Simulation summary

hybrid DFT (HSE06) run on cubic Y2O3 (Ia-3), Ca on Y's site next to F on O's site, charge -1, spin 1/2, on the Y site with 6 O at a mean 2.28 Å, about C1 symmetry, nucleus: Y with 5 O at 2.22 to 2.33 Å and 1 F at 2.42 Å, 4.0 Å from the atom with the most spin (remark: hardly checked against measurements for such a metal; the orbital term is left out, and may be large; the isotropic part lacks core polarization) finished: isotropic ⁸⁹Y hyperfine coupling a = -32.9 MHz, axial ⁸⁹Y hyperfine coupling b (A∥ = a + 2b) = -3.45 MHz